DFT results

1. amorphous InGaZnO4 of low density (5.53 g/cm³), Ga atom (bonded to 4 O; 3.58 Å from the defect) at interstitial H (charge -1; as H on metal; nearest metals Zn at 1.7 Å, In at 1.9 Å, Zn at 2.9 Å, In at 2.9 Å and In at 3.4 Å): HSE06 on r2SCAN geometries (remark: such values missed their lab check; a learned potential made the glass; usually not the lowest form at this charge) quadrupole coupling C_Q of ⁷¹Ga 5.1 MHz
2. amorphous 2:3:1 indium-gallium-zinc oxide, Ga atom (bonded to 4 O at 1.80 to 1.93 Å), pristine, quenched model 2: r2SCAN with semicore states (remark: such values missed their lab check; a learned potential made the glass) quadrupole coupling C_Q of ⁷¹Ga 25.1 MHz
3. amorphous 1:3:2 indium-gallium-zinc oxide, Ga atom (bonded to 4 O; 3.66 Å from the defect) at an O vacancy (charge +2; the missing O was bonded to 1 In, 1 Ga and 2 Zn; nearest metals In at 2.4 Å, Zn at 2.5 Å, Zn at 2.8 Å, Ga at 3.0 Å and Ga at 3.3 Å): LAK on r2SCAN geometries (remark: such values missed their lab check; a learned potential made the glass) quadrupole coupling C_Q of ⁷¹Ga 18.6 MHz
4. a-In-Ga-O (cation ratio In:Ga = 1:5), Ga atom (bonded to 6 O at 1.91 to 2.20 Å), pristine, quenched model 2: HSE06 on r2SCAN geometries (remark: such values missed their lab check; a learned potential made the glass) quadrupole coupling C_Q of ⁷¹Ga 8.5 MHz
5. amorphous 4:1:1 indium-gallium-zinc oxide, Ga atom (bonded to 4 O; to 5 O without the defect; 2.37 Å from the defect) at an O vacancy holding one H (charge +1; as H on metal; the missing O was bonded to 3 In and 1 Ga; nearest metals In at 2.2 Å, In at 2.2 Å, In at 2.3 Å, Ga at 2.4 Å and In at 3.1 Å): LAK on r2SCAN geometries (remark: such values missed their lab check; a learned potential made the glass) quadrupole coupling C_Q of ⁷¹Ga 12.4 MHz
6. amorphous 3:1:2 indium-gallium-zinc oxide, Ga atom (bonded to 4 O at 1.83 to 1.90 Å) (the lower in coupling of 2 such), pristine, quenched model 7: r²SCAN (remark: such values missed their lab check; a learned potential made the glass) quadrupole coupling C_Q of ⁷¹Ga 12.6 MHz, field-gradient asymmetry η 0.74
7. amorphous In-Ga-Zn oxide (In:Ga:Zn = 2:1:2), Ga atom (bonded to 5 O; 3.55 Å from the defect) at an O vacancy holding one H (charge +1; as H on metal; the missing O was bonded to 1 In, 1 Ga and 1 Zn; nearest metals Ga at 1.8 Å, Zn at 1.9 Å, In at 2.2 Å, In at 3.5 Å and Ga at 3.5 Å): HSE06 on r2SCAN geometries (remark: such values missed their lab check; a learned potential made the glass) quadrupole coupling C_Q of ⁷¹Ga 16.4 MHz
8. amorphous 3:2:1 indium-gallium-zinc oxide, Ga atom (bonded to 4 O at 1.82 to 1.88 Å), pristine, quenched model 1: r²SCAN (remark: such values missed their lab check; a learned potential made the glass) quadrupole coupling C_Q of ⁷¹Ga -19.0 MHz, field-gradient asymmetry η 0.23